## Ca4O19Ta6 (I23)
r²SCAN results
ε(0): 36.9